## Yb₂CuGe₄O₁₂ in P-1, #2
r²SCAN results
m_e* at 8° from b: 50 m0

## C₄H₁₂N₆NiS₂ in P2₁/c, #14
r2SCAN+rVV10 results
average QTAIM atomic volume of Ni: 13.3 Å^3
average QTAIM atomic volume of C: 7.4 Å^3
average QTAIM atomic volume of N: 13.0 Å^3
average QTAIM atomic volume of H: 4.6 Å^3
average QTAIM atomic volume of S: 26.3 Å^3

## CaY₂ZrAs₄ in P2/m, #10
r²SCAN results
C11: 154 GPa
C12: 39.7 GPa
C13: 52.8 GPa
C22: 149 GPa
C23: 52.5 GPa
C33: 137 GPa

## LiAgRuBr₆ in P-31c, #163
r2SCAN+rVV10 results
volume: 24.9 Å^3/atom

## ordered Hf₀.₅Zr₀.₅ in Pmma, #51
r²SCAN results
C11: 185 GPa
C12: 65.2 GPa
C13: 64.2 GPa
C22: 174 GPa
C23: 67.8 GPa
C33: 173 GPa

## Ti₁₂Al₃Sb in Pmmm, #47
r²SCAN results
volume: 17.4 Å^3/atom

## Ba₂Ca₂BiSbO in I4mm, #107
r2SCAN+rVV10 results
m_e*: 0.20 m0

## VPO₄ in Pnma, #62
r2SCAN+U results
C11: 270 GPa
C12: 85.2 GPa
C13: 99.6 GPa
C22: 172 GPa
C23: 60.1 GPa
C33: 183 GPa

## Rb2TlUCl8 in P2/m
HSE results
maximum absolute local magnetic moment on U (atomic-sphere integration): 1.07 Bohr magnetons

## Hf₂MoIr in P4/mmm, #123
r²SCAN results
K_0: 198 GPa

## CaMgRhIn₃ in Pmma, #51
r²SCAN results
electric field gradient V_zz at Ca: -2.41 ×10²¹ V/m²
electric field gradient asymmetry η at the calcium nucleus: 0.38
unsigned quadrupole coupling constant (QCC) of Ca: 2.37 MHz
position of the highest-frequency peak in the calcium NQR spectrum: 0.501 MHz
electric field gradient V_zz at Mg: -3.43 ×10²¹ V/m²
electric field gradient asymmetry η at the magnesium nucleus: 0.08

## scheelite-type NaTcO4 in I41/a
r²SCAN results
average QTAIM atomic volume of Na: 8.8 Å^3
average QTAIM atomic volume of Tc: 9.9 Å^3
average QTAIM atomic volume of O: 15.8 Å^3